Calculated properties

When Ga1 In2 Mg3 Sr3 in P-62m, No. 189 is calculated with SOGGA (remark: doubtful), the D(E) averaged from about 0.2 eV below to about 0.2 eV above EF is 0.614 states/eV per atom.
We ran HISS on Co1 La1 Si2 in Cmcm, No. 63 and found that its D(E) averaged from about 0.2 eV below to about 0.2 eV above EF is 0.241 states/eV per atom, its DOS spin polarization near EF is -26.65 % and its max. atomic spin moment ms is 1.676 μ_B.